SevenNet-l3i5 (machine-learned potential) gives Ta₅WNb₆ in Immm a mean atomic volume of 18.2 Å^3/atom.